Calculated properties

According to RPBE//rev-vdW-DF2, the reaction Al(CH3)2Cl* → Al(CH3)Cl* + CH3* on Al-terminated RuAl(100) precovered with 2.5 acac per nm² (1.61 nm² cell, acac: acetylacetonate) (remark: the saddle has no imaginary mode on a rigid slab) has an activation barrier from the adsorbed reactant of 1.18 eV.
According to r2SCAN+rVV10//rev-vdW-DF2, (CH3)2NNH2 on the Ru(0001) surface at a 2,4-dimethylpentadienyl precoverage of 1.3 nm⁻² (1.59 nm² cell, dmpd: 2,4-dimethylpentadienyl) (remark: the same calculation in rev-vdW-DF2 missed its lab check on clean surfaces; the clean surface's cell may differ in width) has a change in adsorption energy from the clean surface (positive if weaker) of 0.37 eV.
According to LAK on r2SCAN geometries, a Zn atom (bonded to 4 O; 3.55 Å from the defect) at an O vacancy holding one H (charge +1; as H on metal; the missing O was bonded to 3 Ga; nearest metals Ga at 1.8 Å, Ga at 1.8 Å, Ga at 3.3 Å, Ga at 3.4 Å and Ga at 3.4 Å) in amorphous In-Ga-Zn oxide (In:Ga:Zn = 1:3:2) (remark: such values missed their lab check; a learned potential made the glass) has a quadrupole coupling C_Q of ⁶⁷Zn of 13.4 MHz.
At the RPBE//r2SCAN+rVV10 level, the etch step (*N)3Si(NH2) + HF(g) + H2O(g) → (*N)3SiF + H2O(g) + NH3(g) (HF replacing NH2, with H2O as the proton's relay) on β-phase Si<sub>3</sub>N<sub>4</sub> (10-10) surface functionalized with NH<sub>2</sub> at 4.5 groups/nm² and NH at 4.5 groups/nm² (lateral cell size: 1.32 nm²) (remark: not checked against measurements) shows a reaction energy (from the separated reactants to the separated products) of -1.02 eV, a reaction energy (from the separated reactants to the separated products, at the best site found) of -1.19 eV and a reaction energy (from the separated reactants to the adsorbed products, before desorption) of -1.38 eV.
According to HSE06, Si-site Au (Au<sub>Si</sub>) in 3C-SiC (3C polytype, charge -2, spin 1/2, about Cs symmetry, nucleus: Si with 4 C at 1.82 to 1.90 Å, 1.82 Å from the atom with the most spin) (remark: the isotropic part lacks core polarization) has an isotropic ²⁹Si hyperfine coupling a of 15.8 MHz and an axial ²⁹Si hyperfine coupling b (A∥ = a + 2b) of 0.20 MHz.
According to r2SCAN+rVV10 on rev-vdW-DF2 geometries, an ordered monolayer of the sulfonic acid C12H26O3S (R-SO3H → RSO3* + H*, R = dodecyl, H* on a surface anion) on adsorbate-free hexagonal-phase La<sub>2</sub>O<sub>3</sub>(0001) (2-molecule cell, 4.99 molecules/nm²) (remark: not checked against measurements; includes a rearrangement of the surface) has a reaction energy per molecule (from the uncoated surface and the gas, negative if favourable) of -3.07 eV.
According to HSE06, O-site N (N<sub>O</sub>) in rhombohedral perovskite LaAlO<sub>3</sub> (net spin moment: 2 μB for charge +1, 1 μB for charge 0) (remark: one charge is never the lowest (negative U); the spin is unsure; the carrier changes its orbital on the way; from an extrapolated curve; such barriers missed their lab check, and real ones can be far lower) has a classical capture barrier from the configuration-coordinate curves (electron capture at charge +1) of 2.20 eV.
At the rev-vdW-DF2 level, SiH<sub>3</sub>CH<sub>3</sub>* → SiH<sub>2</sub>CH<sub>3</sub>* + H* on Si/Ti-terminated Ti<sub>5</sub>Si<sub>3</sub>(0001) (remark: this method missed its lab check; the program warned about an electronic state; it probably has a faster way to split) shows an activation barrier from the adsorbed reactant of 0.43 eV and an energy of the transition state relative to the gas-phase reactant of -2.07 eV.